DFT results

Calculations on chalcopyrite ZnGeP2 (I-42d) (+0.5% biaxial strain in the (110) plane) with DFT (PBEsol) (remark: doubtful) yield a static ε<sub>r</sub> of 14. When unstrained ZnGeP2 (chalcopyrite, I-42d) is measured, the static permittivity is 11.48.
With DFT (r2SCAN), we obtain for O<sub>8</sub>ScV<sub>2</sub>Y (I-4, no. 82) a static ε<sub>r</sub> of 21.